First-principles data

Within HSE06, the C_{O}–Ca_{Al} complex in α-alumina (charge -1, spin 1, about C1 symmetry, nucleus: Al with 5 O at 1.87 to 2.03 Å and 1 C at 1.91 Å, 1.91 Å from the atom with the most spin) (remark: the isotropic part lacks core polarization) is found to have a smallest-magnitude principal value of the ²⁷Al hyperfine tensor of -29.8 MHz, an intermediate-magnitude principal component of A(²⁷Al) of -32.3 MHz and a largest-magnitude principal value of the ²⁷Al hyperfine tensor of -33.5 MHz.
Within HSE06, Ti on Al's site next to Zr on Al's site in wurtzite AlN [P63mc] (charge -1, spin 1/2, about Cs symmetry, nucleus: Al with 4 N at 1.80 to 1.91 Å, 3.19 Å from the atom with the most spin, mean of 2 alike) (remark: the ground state is unsure; the isotropic part lacks core polarization) is found to have a smallest-magnitude principal value of the ²⁷Al hyperfine tensor of 21.1 MHz, an intermediate-magnitude principal component of A(²⁷Al) of 21.4 MHz and a largest-magnitude principal value of the ²⁷Al hyperfine tensor of 25.6 MHz.